Simulation summary

Calculations on PbTiO3 (P4mm) with MS2 yield a relative total energy (Pm3̄m phase taken as zero) of -5.31 meV per atom. With revPBE, we obtain for Hf1 O3 Pb1 (P4mm) (remark: doubtful: it includes the strain energy of another functional's geometry) a relative total energy (Pm3̄m phase taken as zero) of -19.91 meV per atom. With DFT (PBE), we obtain for YAlO₃ perovskite (remark: doubtful) a relative total energy (Pm3̄m phase taken as zero) of -133.5 meV per atom. With revPBE, we obtain for Sn (Pmmn) (remark: doubtful: it includes the strain energy of another functional's geometry) a relative total energy (Pm3̄m phase taken as zero) of -37.78 meV per atom. With PET-MAD-S 1.6 (machine-learned potential), we obtain for yellow-phase CsPbI₃ a relative total energy (Pm3̄m phase taken as zero) of -43.09 meV per atom. Calculations on O3 Pb1 Zr1 (P4mm) with DFT (PBEsol) yield a relative total energy (Pm3̄m phase taken as zero) of -40.78 meV per atom. With rigid-ion Morse (force field), we obtain for tetragonal SrZrO₃ a relative total energy (Pm3̄m phase taken as zero) of -15.24 meV per atom. With DFT (PBEsol), we obtain for Cl3 Cs1 Pb1 (I4/mcm) a relative total energy (Pm3̄m phase taken as zero) of -13.31 meV per atom. Calculations on cubic perovskite BaZrO₃ (started as R3m) with SevenNet-0 (machine-learned potential) yield a relative total energy (Pm3̄m phase taken as zero) of 0.00 meV per atom. Calculations on orthorhombic BaPbO₃ (started as C2/m) with r2SCAN meta-GGA (remark: doubtful: it includes the strain energy of another functional's geometry) yield a relative total energy (Pm3̄m phase taken as zero) of -20.24 meV per atom. Calculations on rhombohedral perovskite LaGaO₃ (started as R-3c) with DFT (PBE) yield a relative total energy (Pm3̄m phase taken as zero) of -60.05 meV per atom. Calculations on wurtzite GaSb (started as Cmc21) with DFT (PBE) yield a relative total energy (Pm3̄m phase taken as zero) of -281.8 meV per atom. Calculations on O3 Pb1 Sn1 (I4/m) with MACE-MPA-0 (machine-learned potential) yield a relative total energy (Pm3̄m phase taken as zero) of -3.12 meV per atom. Calculations on orthorhombic perovskite SrSnO₃ (Pnma) with r2SCAN+D3(BJ) (remark: doubtful: it includes the strain energy of another functional's geometry) yield a relative total energy (Pm3̄m phase taken as zero) of -35.67 meV per atom. Calculations on Na1 Nb1 O3 (P4mm) with DFT (PBE) (remark: doubtful: it includes the strain energy of another functional's geometry) yield a relative total energy (Pm3̄m phase taken as zero) of -9.05 meV per atom. Calculations on LaAlO3 (I4/mcm) with DFT (PBE) (remark: doubtful: it includes the strain energy of another functional's geometry) yield a relative total energy (Pm3̄m phase taken as zero) of -5.94 meV per atom.